dilithium sulfide (Li₂S) (Fm3̄m) / HSE06+D3 / energy of formation: -1.57 eV/atom; vs experiment: formation enthalpy = -106.9 kcal/mol (298 K)